DFT results

Crystal  Symmetry  Case  Method  Remark  Result
OH-terminated α-Al₂O₃(0001) with a bridging OH density of 15.3 nm⁻²  -  ordered monolayer of the silanetriol C8H20O3Si (O-H* + R-Si(OH)3 → O-Si(OH)2R* + H2O, R = octyl), 1-molecule cell, 5.11 molecules/nm²  optB88-vdW on rev-vdW-DF2 geometries  not checked against measurements; the silanes aren't cross-linked  SAM formation energy per molecule vs the unfunctionalized surface and gas-phase precursor (negative if exothermic) -0.92 eV
cyclo[C(CH2CH3)(SiH3)CHCHCHCH] adsorbed on Si-terminated NiSi2(111)  -  -  rev-vdW-DF2  this method missed its lab check  adsorption energy (negative values indicate binding) -0.87 eV; formation energy E_f with respect to gaseous CH₄, SiH₄ and H₂ 6.35 eV
bare CoSi₂(111) slab whose topmost trilayer is Si–Co–Si  -  C atom (in C4F5; bonded to F and 2 C) of reacted hexafluorobutadiene (split into C4F5 (on Co and Si) and F (on Si)), adsorbate coverage of 0.91 per nm²  r²SCAN ΔSCF on r²SCAN+rVV10 geometries  its lab check passed, but had no case like this; other products may be lower  C 1s binding energy (referenced to the Fermi level, calibrated to one measured line) 285.11 eV
c-indium oxide  -  silicon-oxygen pair (Si_In–Oᵢ), charge 0, spin 1/2, on the In site with 6 O at a mean 2.19 Å, about C1 symmetry, nucleus: In with 6 O at 2.09 to 2.29 Å, 2.25 Å from the atom with the most spin  hybrid DFT (HSE06)  this charge is never the stable one; the isotropic part lacks core polarization  A(¹¹⁵In) principal value (smallest in magnitude) -70.0 MHz; A(¹¹⁵In) principal value (second largest in magnitude) -71.2 MHz; largest-magnitude principal value of the ¹¹⁵In hyperfine tensor -77.8 MHz
the gas-phase reaction SiCl3(CH2CH2CH3) + SiH3OSiOSiH3 → SiCl(OSiH3)2(SiCl2(CH2CH2CH3))  -  second reactant: a molecular model of a twofold Si, which is a silylene; surface modeled: silica  ωB97M-V//ωB97X-D3(BJ)  not checked against measurements  activation enthalpy at 298 K relative to the separated reactants on the singlet surface 53.2 kJ/mol
amorphous In-Ga-Zn-O (In:Ga:Zn = 5:1:6)  -  O atom (bonded to 2 In and 2 Zn; 3.01 Å from the defect) at interstitial H (charge -1; as a hydroxyl; nearest metals In at 2.2 Å, Zn at 2.4 Å, Zn at 2.5 Å, In at 2.5 Å and In at 2.9 Å)  HSE06 on r²SCAN geometries  such values missed their lab check; a learned potential made the glass; metals trap two of the electrons, and in HSE06 such forms are almost never as stable as charge +1; includes a lasting rearrangement of the glass  ¹⁷O quadrupole coupling constant (C_Q) 2.22 MHz
boron nitride  F4̄3m  titanium interstitial migration, path: the lowest for long-range travel, charge +2  hybrid DFT (HSE06)  a rival form or path lies close; not checked against measurements  pressure derivative of the migration barrier, dE_m/dP 0.0 Å3; dE_m/dε for in-plane biaxial strain, (001) plane (ε > 0 in tension, min. over orientations) -60 meV/%; dE_m/dε for in-plane biaxial strain, (001) plane (ε > 0 in tension, max. over orientations) 113 meV/%; lower limit over orientations of the slope of hopping barrier versus tensile strain, uniaxial loading along [110] -71 meV/%; max. dE_m/dε over orientations (uniaxial stress ∥ [110], tensile ε > 0) 172 meV/%
gas-phase reaction Sc(NEtMe)3 → Sc(NEtMe)2 + NEtMe  -  -  PBE0-D3(BJ)  -  reactant Sc-N distance to the leaving group 2.017 Å; total Wiberg-Mayer bond order to the leaving ligand 0.86; compliance-based force constant of the bond that breaks 235 N/m; Bader charge of the leaving ligand in the reactant -0.66 e; electronic dissociation energy to unrelaxed fragments 377 kJ/mol
P in place of an interfacial Ni atom in the NiAl(110)/Ru(0001) coincidence cell  -  substituting on the most compressed Ni site, one solute atom per 0.93 nm², matched at 8:15 surface cells, rotated by 30°, Ru strained by -0.2% and -2.2%  DFT (r2SCAN)  not checked against measurements; an idealized interface, with no sites tried inside the Ru  energy change on moving the solute from a substitutional site in bulk NiAl to the segregation site -0.19 eV
gaseous AsH2(OH)⁻  -  doublet, anion of: hydroxyarsine  ωB97X-D3(BJ)  more diffuse functions might bind the anion more; the ion is at best metastable  zero-point energy 0.701 eV; lowest harmonic vibrational wavenumber 89 1/cm; highest harmonic vibrational frequency 3807 1/cm
freestanding (011)-oriented ZrO₂ thin film 4 cation layers thick, cut from the ferroelectric orthorhombic Pca2_1 phase  -  polar c axis, OH⁻ groups added to the positive face and H⁺ ions to the negative face, 1 of each per 38 Å² surface cell  r²SCAN+rVV10  not checked against measurements  interplanar spacing of cation planes 1 and 2, indexed from the surface the polarization points toward 1.350 Å; interplanar spacing of cation planes 2 and 3, indexed from the surface the polarization points toward 2.068 Å; interplanar spacing of cation planes 3 and 4, indexed from the surface the polarization points toward 1.550 Å
first TS along the Si-N cleavage path for attack of HF on the silicon nitride model cluster Si(NH₂)₃-NH₂ (solvent: water)  -  3 further explicit waters, etchant at 1 mol/L, associative path; at this point: Si-F forms  B3LYP-D4/C-PCM  -  internuclear distance of the scissile Si–N bond to the leaving group 1.872 Å; magnitude of the imaginary wavenumber 156 1/cm; forming Si–F bond distance 2.308 Å; angle of the bond being formed to the leaving-group bond 74 °
polar orthorhombic (Pca21) ZrO2 with Ca on 3.12% of the cation sites and compensating vacancies on 1.56% of the O sites  -  clamped to the polar phase's (111) plane at +2% biaxial strain, in its own lowest orientation, one quasi-random Zr31CaO63 cell  r²SCAN+rVV10  not checked against measurements  relative energy (polar Pca2_1 film = 0) 0.0 meV per formula unit
unsupported ultrathin film of rutile-phase TiO₂ (P42/mnm) consisting of 10 cation planes parallel to (001)  -  clean film held at -2% biaxial lattice strain  r²SCAN+rVV10  not checked against measurements  normal stress along the film's 4.49 Å in-plane cell edge for bulk material under identical strain (compression negative) -8.42 GPa; σ22 for bulk material strained to match the film (axis 2 in-plane and perpendicular to the 4.49 Å cell edge, tension positive) -8.42 GPa; in-plane shear stress along the 4.49 Å cell axis (absolute value, bulk reference at the same strain) 0.27 GPa; surface stress component parallel to the 4.49 Å lattice vector (positive = tensile) 1.98 N/m; transverse surface stress (90° to the 4.49 Å cell axis, tensile > 0) 1.98 N/m; magnitude of the surface stress fxy (x along the 4.49 Å cell edge) 0.07 N/m
pristine am-InGaZnO₄ surface  -  C atom (bonded to 2 H, C and Al, and to Zn of the surface) of intact adsorbed AlEt3, adsorbate coverage of 0.86 per nm²  r²SCAN ΔSCF on r²SCAN+rVV10 geometries  not checked against measurements; one small patch, and a learned potential made the glass; at best metastable, as a reacted form is lower  ΔBE(C 1s) vs. C bonded to 2 H, C and Al in AlEt3(g) 0.82 eV; initial-state part of the C 1s shift (relative to C bonded to 2 H, C and Al in gaseous AlEt3) 2.21 eV; final-state (screening) part of the C 1s shift (relative to C bonded to 2 H, C and Al in gaseous AlEt3) -1.39 eV
gaseous TaCl4Br  -  name: bromotetrachlorotantalum  r²SCAN-D4//ωB97X-D3(BJ)  not checked against measurements  IE_v 10.30 eV; first adiabatic ionization energy 9.66 eV; vertical first electron affinity 2.14 eV; electron affinity (adiabatic) 2.38 eV; vertical detachment energy (VDE) of the anion 2.59 eV